Calculated properties

At the GGA-PBEsol level, a Fe atom occupying an In lattice site (site 6 of 7) in In₇P₅Sb₂ (Cm) (1 out of 21) (remark: doubtful: the moment doesn't fit the electron count, so bands are partly filled on this k-mesh) shows a calculated gap between filled and empty levels of 0.000 eV.
According to PET-OMat-S (machine-learned potential), Mo₈CP₃ (P422) has an energy of formation of -0.17 eV/atom.
At the HSE06 level, a Hf atom occupying a La lattice site in LaAuS₂ (C2/m) (1 out of 9) shows a calculated widest gap near the Fermi level of 2.089 eV and a calculated gap between filled and empty levels of 0.000 eV.
According to r2SCAN+rVV10, a neutral Rh vacancy in Li2RhO2F (P-3m1) (54-atom cell) has a net spin moment of the cell of 3 μB and a largest spin moment on one atom of 0.261 μB.
At the HSEsol level, a neutral Al-on-Ga antisite defect in CuGa₄AlO₈ (F4̄3m) (supercell size: 28 atoms) shows a density of states within about 0.4 eV of the Fermi level of 0.021 states/eV per atom.
At the HSE06 level, neutral N at an interstitial site in Ba₂GaBi₅ (I4mm) (supercell size: 32 atoms) shows a density of states within about 0.4 eV of the Fermi level of 0.388 states/eV per atom.
According to GGA-PBEsol, SrTcO₃ (Imma) has a density of states within about 0.4 eV of the Fermi level of 0.640 states/eV per atom.
At the HSE06+D3 level, a two-dimensional (2D) nanosheet of InGaSSe (P3m1) (2-layer-thick film) shows a calculated smallest direct gap of 2.066 eV and a hole mass (harmonic mean over directions) of 3.834 m_e.